Computed values

| crystal | symmetry | case | functional | remark | result |
|---|---|---|---|---|---|
| Cu$_{2}$SiTe$_{3}$ | No. 8 | neutral silicon on the tellurium site (next to 2 Cu and 2 Si), 30-atom host supercell | PBEsol | - | density of electronic states g(E) within roughly 0.4 eV on either side of the Fermi level 0.288 states/eV per atom |
| In$_{3}$Pt$_{2}$ | No. 164 | - | LDA | - | density of electronic states g(E) within roughly 0.4 eV on either side of the Fermi level 0.239 states/eV per atom |
| AlZr$_{3}$C$_{2}$ MAX phase | No. 194 | silicon-for-carbon substitution, 1/16 substitution | PBEsol | - | density of electronic states g(E) within roughly 0.4 eV on either side of the Fermi level 0.324 states/eV per atom |
| Sn$_{3}$Au$_{4}$Ba$_{2}$Sb | No. 21 | silver-for-gold substitution (site 1 of 3), 1/12 substitution | PBEsol | - | density of electronic states g(E) within roughly 0.4 eV on either side of the Fermi level 0.448 states/eV per atom |
| Zn$_{2}$Rh$_{3}$MgO$_{8}$ | No. 166 | - | optB88-vdW | - | density of electronic states g(E) within roughly 0.4 eV on either side of the Fermi level 0.498 states/eV per atom |
| Zr$_{4}$Sc | No. 12 | neutral zirconium interstitial, 30-atom host supercell | HSEsol | - | density of electronic states g(E) within roughly 0.4 eV on either side of the Fermi level 1.011 states/eV per atom |
| Ru$_{2}$SrBGe$_{2}$ | No. 123 | neutral carbon in an interstitial position, 24-atom host supercell | HSE06 | - | density of electronic states g(E) within roughly 0.4 eV on either side of the Fermi level 0.170 states/eV per atom |
| ordered Ba$_{0.5}$Sr$_{1.5}$Zn | No. 12 | neutral strontium vacancy (site 3 of 3), 36-atom host supercell | HSE06 | - | density of electronic states g(E) within roughly 0.4 eV on either side of the Fermi level 0.942 states/eV per atom |
| AuO | C2/c | - | vdW-DF2 | - | density of electronic states g(E) within roughly 0.4 eV on either side of the Fermi level 0.232 states/eV per atom |
| Sn$_{2}$Si$_{9}$C | No. 156 | neutral silicon vacancy (site 1 of 9), 36-atom host supercell | HSE06 | doubtful: a label or description may not fit the structure that was computed | density of electronic states g(E) within roughly 0.4 eV on either side of the Fermi level 0.114 states/eV per atom |
| ZnAg$_{2}$Sr$_{5}$ | No. 69 | yttrium-for-strontium substitution (9-fold site), 1/20 substitution | HSE06 | - | density of electronic states g(E) within roughly 0.4 eV on either side of the Fermi level 0.689 states/eV per atom |
| VSiGe | No. 153 | - | LDA (VWN) | - | density of electronic states g(E) within roughly 0.4 eV on either side of the Fermi level 0.498 states/eV per atom |
| D024 TiPt3 | P63/mmc | - | BEEF-vdW | doubtful: the average over energy may be far from the value at the Fermi level itself, and can even change the other way | density of electronic states g(E) within roughly 0.4 eV on either side of the Fermi level 0.596 states/eV per atom |
| CoRb$_{2}$F$_{6}$ | No. 225 | - | PBEsol+SOC | - | density of electronic states g(E) within roughly 0.4 eV on either side of the Fermi level 0.478 states/eV per atom; largest local magnetic moment (spin contribution) 0.808 μ_B; max. abs. orbital moment on a single atom 0.226 μ_B |
| PtAgBi6 | R-3 | - | revTPSS | doubtful | density of electronic states g(E) within roughly 0.4 eV on either side of the Fermi level 0.493 states/eV per atom |
| TaSi$_{4}$C$_{5}$ | No. 156 | gallium-for-tantalum substitution, 1/4 substitution | SCAN | - | density of electronic states g(E) within roughly 0.4 eV on either side of the Fermi level 0.078 states/eV per atom |
| Ir$_{2}$La$_{5}$O$_{12}$ | No. 12 | - | BLYP | - | density of electronic states g(E) within roughly 0.4 eV on either side of the Fermi level 0.336 states/eV per atom |
| Nb$_{3}$Ta$_{2}$C$_{2}$N$_{3}$ | No. 156 | phosphorus-for-carbon substitution (next to 6 Ta), 1/8 substitution | HSE06 | - | density of electronic states g(E) within roughly 0.4 eV on either side of the Fermi level 0.357 states/eV per atom |
| Cr$_{2}$Mo$_{3}$W$_{3}$N$_{8}$ | No. 156 | antimony-for-molybdenum substitution (site 3 of 3), with 16.7% antimony | MS-PBEl | - | density of electronic states g(E) within roughly 0.4 eV on either side of the Fermi level 0.450 states/eV per atom |
| AgRh5Se8 | I-4m2 | neutral Rh vacancy (6-fold site), 28-atom cell | HISS | - | density of electronic states g(E) within roughly 0.4 eV on either side of the Fermi level 0.324 states/eV per atom |
| MgSr$_{2}$Ba | No. 12 | - | HSEsol | - | density of electronic states g(E) within roughly 0.4 eV on either side of the Fermi level 0.930 states/eV per atom |
| MoPt2Si3 | Pmc21 | Co substituting for Pt (10-fold site), 1 in 8 | SCAN+rVV10 | - | density of electronic states g(E) within roughly 0.4 eV on either side of the Fermi level 0.193 states/eV per atom |
| InPdPtSc | No. 216 | - | v2-sregTM | - | density of electronic states g(E) within roughly 0.4 eV on either side of the Fermi level 0.491 states/eV per atom |
| Ta3TiVC5 | R3m | neutral V vacancy, 40-atom cell | HSE06 | - | density of electronic states g(E) within roughly 0.4 eV on either side of the Fermi level 0.251 states/eV per atom |